First-principles data

Crystal	Symmetry	Case	Theory	Remark	Result
3C-SiC	F-43m	W on C's site, charge +2, W relaxed off the site, no free-carrier scattering, 1e20 defects/cm³	PBEsol (partly with r2SCAN force constants) + T-matrix and Boltzmann transport	the same calculation in r2SCAN missed its lab check on dopants that give free carriers; the defect's scattering is probably a little low; from a small supercell, whose images affect the defect strongly	average inverse phonon lifetime due to defects at 2 THz 6.7 ns⁻¹; average inverse phonon lifetime due to defects at 3 THz 240 ns⁻¹; average inverse phonon lifetime due to defects at 4 THz 440 ns⁻¹; average inverse phonon lifetime due to defects at 6 THz 110 ns⁻¹; average inverse phonon lifetime due to defects at 8 THz 190 ns⁻¹; average inverse phonon lifetime due to defects at 12 THz 160 ns⁻¹
wurtzite aluminum nitride	No. 186	point defect Ta_i, q = +5, defect density 1×10²⁰ cm⁻³, without phonon-carrier scattering	PBEsol (partly with r2SCAN force constants) + T-matrix and Boltzmann transport	the same calculation in r2SCAN missed its lab check on dopants that give free carriers; the defect's scattering is probably a little low	average inverse phonon lifetime due to defects at 2 THz 26 ns⁻¹; average inverse phonon lifetime due to defects at 3 THz 130 ns⁻¹; average inverse phonon lifetime due to defects at 4 THz 200 ns⁻¹; average inverse phonon lifetime due to defects at 6 THz 240 ns⁻¹; average inverse phonon lifetime due to defects at 8 THz 310 ns⁻¹; average inverse phonon lifetime due to defects at 12 THz 400 ns⁻¹
beta-gallium(III) oxide	No. 12	point defect Nb_Ga, q = +2 defects on Ga(oct) sites at 1E20/cm³, excl. free-carrier scattering	HSE06 (partly with r2SCAN force constants) + T-matrix and Boltzmann transport	the same calculation in r2SCAN missed its lab check on dopants that give free carriers; the defect's scattering is probably a little low	average inverse phonon lifetime due to defects at 1.5 THz 5.7 ns⁻¹; average inverse phonon lifetime due to defects at 2 THz 33 ns⁻¹; average inverse phonon lifetime due to defects at 3 THz 140 ns⁻¹; average inverse phonon lifetime due to defects at 4 THz 98 ns⁻¹; average inverse phonon lifetime due to defects at 6 THz 78 ns⁻¹
indium gallium zinc oxide (ZnInGaO4)	No. 160	point defect Al_Zn, ordered structure, +1 charge state, defect concentration 1×10²⁰ cm⁻³, electron-phonon scattering neglected	r2SCAN + T-matrix and Boltzmann transport	this method missed its lab check on dopants that give free carriers; the defect's scattering is probably a little low; the real, disordered material conducts heat much less well	average inverse phonon lifetime due to defects at 0.5 THz 0.010 ns⁻¹; average inverse phonon lifetime due to defects at 1 THz 0.15 ns⁻¹; average inverse phonon lifetime due to defects at 1.5 THz 0.91 ns⁻¹; average inverse phonon lifetime due to defects at 2 THz 3.3 ns⁻¹; average inverse phonon lifetime due to defects at 3 THz 19 ns⁻¹; average inverse phonon lifetime due to defects at 4 THz 37 ns⁻¹
zinc-blende GeSi	No. 216	point defect Pd_Ge, ordered host, 1×10²⁰ defects per cm³ in charge state 0	PBEsol (partly with r2SCAN force constants) + T-matrix and Boltzmann transport	the same calculation in r2SCAN missed its lab check; rough, as its electronic state depends on the k-points; the real, disordered material conducts heat much less well; the force constants are rough	average inverse phonon lifetime due to defects at 0.5 THz 1.0 ns⁻¹; average inverse phonon lifetime due to defects at 1 THz 170 ns⁻¹; average inverse phonon lifetime due to defects at 1.5 THz 71 ns⁻¹; average inverse phonon lifetime due to defects at 2 THz 98 ns⁻¹; average inverse phonon lifetime due to defects at 3 THz 94 ns⁻¹; average inverse phonon lifetime due to defects at 4 THz 72 ns⁻¹